Simulation summary

compound; symmetry; case; method; remark; result
rhombohedral CsClF₆ (11-20) surface; R-3m, rhombohedral; t_film = 14.3 Å; HSEsol; -; theoretical smallest valence-to-conduction band gap at the same k-point 4.088 eV
monoclinic Sc₂Ti₂Ni₈Al₃Ga; Cm, monoclinic; -; DFT-PBEsol; -; "density of states N(E) averaged over approximately E_F ± 0.4 eV 0.721 states/eV per atom; mixing energy relative to ScTiNi₄Al₂ and ScTiNi₄Ga₂ in the P-6m2 structure -0.351 meV/atom"
hexagonal Mg₂La; P6₃/mmc, hexagonal; Pb_Mg center (site 1 of 2), 1 of 24 replaced; DFT-r2SCAN; -; substitution energy E_sub -1.14 eV
monoclinic KNa₂H₃Cl₆; C2/m, monoclinic; -; DFT-HSE06; -; volume per atom 25.9 A^3/atom
monoclinic Pt₅PdSe₁₂; C2/m, monoclinic; As_Se center (site 4 of 4), 1 of 24 replaced; DFT (LDA); doubtful: it includes the strain energy of another functional's geometry; substitution energy E_sub 0.19 eV
cubic WRu₁₂; Im-3, cubic; -; PET-OMat-S (machine-learned potential); -; "longitudinal wave velocity of the polycrystalline aggregate 5.505 km/s; S-wave velocity of the polycrystalline material 2.461 km/s; elastic-constant Debye temperature T_D 338.9 K"
MnB₄ (manganese tetraboride); -; (010) film, thickness of about 11 Å, with substitution of the outermost B by Al; DFT-r2SCAN; doubtful; "density of states N(E) averaged over approximately E_F ± 0.2 eV 0.231 states/eV per atom; spin polarization around the Fermi energy 41.35 %; maximum local spin moment 0.792 μ_B"
CsCo2S2; I4/mmm; -; DFT-PBEsol; -; volume per atom 18.8 A^3/atom
ScRh6Ga5; Cmmm; (010) surface, 12.8 Å film; DFT-HSE06; -; density of states N(E) averaged over approximately E_F ± 0.2 eV 0.281 states/eV per atom
CaLaPt4Sn2; P-6m2; In substituting for Sn, 1 in 8; r2SCAN+SOC; -; density of states N(E) averaged over approximately E_F ± 0.4 eV 0.479 states/eV per atom
monoclinic Pb₃CdS₂Te₂; Pm, monoclinic; Ag_Cd center, 1 of 4 replaced; DFT-HSE06; doubtful: it includes the strain energy of another functional's geometry; substitution energy E_sub 1.20 eV
orthorhombic Ba₂ZnBi₂; Ibam, orthorhombic; -; DFT-HSE06; -; formation energy -0.91 eV atom⁻¹
tetragonal Pd₃Ni₃GeSi₅; P4mm, tetragonal; Fe_Ni center (site 2 of 3), 1 of 12 replaced; DFT-r2SCAN; -; density of states N(E) averaged over approximately E_F ± 0.4 eV 0.245 states/eV per atom
NbWSnS6; -; Se substituting for S (next to 2 Nb and 1 W) in a sheet, 1 in 30; DFT-PBEsol; -; density of states N(E) averaged over approximately E_F ± 0.4 eV 0.350 states/eV per atom
tetragonal HfSiS; P4/nmm, tetragonal; neutral v_Hf center, periodic cell with 24 atoms; DFT-r2SCAN; -; "average displacement of first-nearest-neighbor atoms away from the defect site 0.007 angstrom; displacement d_max of the most displaced host atom 0.121 angstrom"
rhombohedral Ti₆V₇; R-3m, rhombohedral; neutral Va_Ti center (14-fold site), periodic cell with 52 atoms; DFT-r2SCAN; -; density of states N(E) averaged over approximately E_F ± 0.4 eV 1.708 states/eV per atom
Sc2LiAlGa; Pmc21; -; HSE12s; -; theoretical energy gap 0.00 eV
trigonal HfTiN (11-20) surface; P3m1, trigonal; t_film = 6.2 Å; r2SCAN+SOC; -; work function 3.19 eV
monoclinic Rb₂KTlBr₄; P2/m, monoclinic; neutral v_Br center (next to 2 K, 3 Rb and 1 Tl), 32-atom supercell, elemental reference states; DFT (LDA); doubtful: it includes the strain energy of another functional's geometry; E_form 4.63 eV
triclinic In₇GaAsSb₇; P1, triclinic; neutral v_In center (site 1 of 7), periodic cell with 48 atoms; DFT-PBEsol; -; "average displacement of first-nearest-neighbor atoms away from the defect site -0.513 angstrom; displacement d_max of the most displaced host atom 0.561 angstrom"
orthorhombic Pt₃ZnPbSb; Amm2, orthorhombic; -; HSE12+SOC; -; theoretical energy gap 0.00 eV
monoclinic BaAgSbSe₃ (001) surface; P2₁/m, monoclinic; t_film = 9.0 Å; optPBE-vdW; doubtful: it includes the strain energy of another functional's geometry; surface energy 0.39 J/m^2
monoclinic Cr₄Co₃IrC₂; Cm, monoclinic; -; SevenNet-l3i5 (machine-learned potential); -; bulk elastic modulus 227 GPa
La3MnInS7; P63; -; r2SCAN+rVV10; not the ground state; formation energy -2.01 eV atom⁻¹